First-principles data

GGA-PBEsol run on rhombohedral NaRb2Ag3BiSb (R3m) (remark: doubtful) finished: static dielectric constant = 14.7
GGA-PBEsol run on rhombohedral PuAl3 (R-3m), uniaxial [11-20] strain of +1.2% (remark: not the ground state) finished: density of states N(E) averaged over approximately E_F ± 0.4 eV = 1.680 states/eV per atom, spin polarisation near the Fermi level = 72.44 %, maximum local spin moment = 4.805 μB, energy difference ΔE with respect to the unstrained lattice = 0.966 meV atom⁻¹, uniaxial stress (tension positive) = 1.329 GPa